Simulation summary

With DFT (PBE), we obtain for NaLaZr2O6 (space group Imm2) a calculated E_gap of 3.77 eV.